{"formula": "wurtzite aluminum nitride", "case": "Mg dopant on an Al site neighboring a missing N atom, charge -1, spin 1/2, about Cs symmetry, nucleus: N with 3 Al at 1.85 Å and 1 Mg at 2.07 Å, 4.87 Å from the atom with the most spin", "xc": "DD-PBE0 on HSE06 geometries", "¹⁴N Fermi contact hyperfine constant [MHz]": 3.65, "axial part b of the ¹⁴N hyperfine interaction (A∥ = a_iso + 2b) [MHz]": 0.33, "¹⁴N quadrupole coupling constant e²qQ/h [MHz]": -0.45, "∫(ρ↑ − ρ↓) dV over the atom's Voronoi cell [electrons]": 0.007}